First-principles data

## ordered GaTeCl<sub>0.5</sub>Br<sub>0.5</sub> (space group P1, triclinic), P1 order
PET-OMat-S (machine-learned potential) results
remark: doubtful: it includes the strain energy of another functional's geometry
formation energy: -0.70 eV per atom

## PtCu<sub>2</sub>Al<sub>3</sub> (space group P4/mmm, tetragonal)
SevenNet-0 (machine-learned potential) results
lowest optical phonon at the zone centre (negative if imaginary): 59.07 cm⁻¹

## BiSb<sub>3</sub>S<sub>3</sub> (space group R-3m, rhombohedral), -1% biaxial strain in the (0001) plane
r²SCAN+D3(BJ) results
lattice constant a: 4.022 Å
lattice constant c: 80.55 Å
density: 5.921 g/cm³
mean distance to the nearest neighbour: 2.770 Å
shortest distance from S to its first shell of neighbours: 2.697 Å
longest distance from S to its first shell of neighbours: 2.981 Å

## Sr<sub>2</sub>NbO<sub>4</sub> (space group I4/mmm, tetragonal)
WC results
calculated band gap: 0.00 eV

## PtAgIr<sub>6</sub> (space group P4/mmm, tetragonal)
PBEsol results
elastic constant C33: 470.3 GPa
elastic constant C44: 164.2 GPa
Poisson's ratio (Hill average): 0.310
longitudinal speed of sound in a polycrystal: 4.967 km/s
transverse speed of sound in a polycrystal: 2.605 km/s
elastic Debye temperature: 356.1 K

## Ti<sub>3</sub>S<sub>5</sub>Te (space group P31m, trigonal)
LAK results
remark: doubtful: it includes the strain energy of another functional's geometry
formation energy: -1.36 eV per atom

## CsBaAs (space group P-62m)
MS-B86bl results
hole mass (harmonic mean over directions): 0.347 m_e

## MnPt<sub>6</sub>Zn (space group P4/mmm, tetragonal)
r²SCAN results
magnetic moment: 0.54 μB per atom

## C8H4N2Se2 (space group P21/c), at 1.5 GPa
r²SCAN+D3(BJ) results
lowest optical phonon at the zone centre (negative if imaginary): 38.85 cm⁻¹

## BaMnNiAs<sub>2</sub> (space group I-4m2, tetragonal), spins 120° spiral
LDA results
calculated band gap: 0.00 eV

## Li<sub>2</sub>HgGeS<sub>3</sub>Se (space group P1, triclinic), P1 order with 50% unlike pairs
PBEsol results
electron effective mass: 0.19 electron masses

## Fe<sub>4</sub>CoPd<sub>3</sub> (space group P4/mmm, tetragonal)
PBEsol results
formation energy: -0.01 eV per atom

## HfTiVS6 (space group P3m1), on the lattice of HfTiVSe6
vdW-DF-C09 results
magnetic moment: 0.11 μB per atom

## Be2Zn5S7 (space group R3m)
PBEsol results
hole mass (harmonic mean over directions): 0.513 m_e

## RbTaI6 (space group C2/m)
r²SCAN+D3(BJ) results
volume: 42.5 Å³ per atom

## MnPdGa<sub>2</sub> (space group P4/mmm, tetragonal)
MACE-MPA-0 (machine-learned potential) results
remark: not the ground state
shear modulus (Hill average): 24.92 GPa
Young's modulus (Hill average): 69.55 GPa
elastic constant C11: 147.5 GPa
elastic constant C12: 72.82 GPa
elastic constant C13: 113.0 GPa
elastic constant C33: 123.6 GPa